* 4H-silicon carbide, Au-on-Si substitution (Au_{Si}), 4H polytype, hexagonal (h) Si site, charge -1, 2 unpaired electrons, no free-carrier scattering, 1e20 defects/cm³, averaged over directions: HSE06 (partly with r²SCAN force constants) + T-matrix and Boltzmann transport (remark: the same calculation in r2SCAN missed its lab check on dopants that give free carriers; leaves out scattering by the defect's spin or reorientation; from a small supercell, whose images affect the defect strongly; the force constants are rough) lattice thermal conductivity at 300 K with defect scattering from the mass difference only 142 W m⁻¹ K⁻¹